Computed values

When an isolated pair of neutral N and Pb atoms (lowest electronic state found) is calculated with scalar-relativistic r²SCAN, the energy of the HOMO with the atoms 1.1 Å apart is -2.95 eV, the energy of the HOMO with the atoms 1.2 Å apart is -3.86 eV, the energy of the HOMO with the atoms 1.3 Å apart is -4.73 eV, the energy of the HOMO with the atoms 1.4 Å apart is -5.45 eV, the energy of the HOMO with the atoms 1.5 Å apart is -6.01 eV and the energy of the HOMO with the atoms 1.6 Å apart is -6.45 eV.